Calculated properties

## AlCoFe6 in P4/mmm
r²SCAN results
modulus of rigidity: 90 GPa
Young's modulus E: 231 GPa

## MnAl5 in P-62m
r²SCAN results
B_0: 78 GPa

## Heusler MnCo2Sb in Fm-3m, (110) surface
r²SCAN results
oxygen adsorption energy calculated with the r²SCAN functional: -0.55 eV
nitrogen adsorption energy calculated with the r²SCAN functional: -0.53 eV
nitrogen adsorption energy minus oxygen adsorption energy with the r2SCAN meta-GGA functional: 0.016 eV

## MgSr2P2 in Cmc2_1
r²SCAN results
mass per unit volume: 3.23 g cm⁻³
signed distance to the hull of all other phases (positive above): -27 meV atom⁻¹
atomisation energy per atom: 3.65 eV/atom

## CaPbTeO6 in P312
HSE results
computed direct gap E_g^dir: 3.59 eV

## PbLiF3 in R3c
r²SCAN results
mean atomic volume: 12 Å³ per atom

## ReCd7Hg8Te8S8 in P1
r²SCAN results
heat of formation: -0.3 eV/atom

## SrCa(CO3)2 in Pmc21
HSE results
HSE06-calculated scattering efficiency S of the strongest Raman band above 50 cm⁻¹: 21.7 10⁻⁹ per cm and steradian
total Raman dS/dΩ (HSE06, non-LO modes with ω > 50 cm⁻¹): 131.8 10⁻⁹ per cm and steradian
HSE06 area fraction of the strongest peak in the Raman spectrum: 16 %
highest zone-centre vibrational wavenumber from HSE06, excluding the LO shift: 1595 cm^-1